At the PBEsol (partly with r2SCAN force constants) + T-matrix and Boltzmann transport level, Cu on Sn's site in rutile SnO2 (space group P42/mnm) (charge -1, 2 unpaired electrons, no free-carrier scattering, 1e20 defects/cm³, averaged over directions) (remark: the same calculation in r2SCAN missed its lab check on dopants that give free carriers; leaves out scattering by the defect's spin or reorientation) shows a lattice thermal conductivity at room temperature with defect scattering from the mass difference only of 35.5 W/m-K.

At the r2SCAN ΔSCF on r2SCAN+rVV10 geometries level, a Ru atom (bonded to 6 C, and to 4 W of the surface) of intact adsorbed RuCp2 on clean W(110) (coverage 0.88 per nm²) (remark: its lab check passed, but had no case like this; partly dissociated, with a bond stretched by over 18%; its calibration, in a metal, may not carry over; less sure for a transition metal in a compound) shows a Ru 3d5/2 binding energy (referenced to the Fermi level, calibrated to one measured line) of 279.81 eV.

At the GGA-PBEsol level, the sulfur-vacancy pair (SO–VO) in rhombohedral lanthanum aluminium oxide (space group R-3c) (in the lowest form on its migration path) (remark: rough, as the host's stress is far from linear; a rival form or path lies close; not checked against measurements) shows a relaxation volume for q = +2, E_F at the VBM of 16.1 Å3 and a relaxation volume ΔV_rel of the +2 charge state, Fermi energy at the conduction band edge of 13.8 Å3.

According to TASK, an O vacancy near the interface of amorphous Al2O3 on β-Ga2O3(-201) (5.0 Å into the amorphous Al2O3 from interface 1, at a site bonded to 3 Al) (remark: one site in one model; one charge is only metastable; a lower structure may be missing; the same calculation in HSE06 missed its lab check) has a (+2/+1) charge-state transition level above the valence-band edge of β-Ga2O3 of 4.81 eV and a (+2/0) charge-state transition level above the valence-band edge of β-Ga2O3 of 4.26 eV.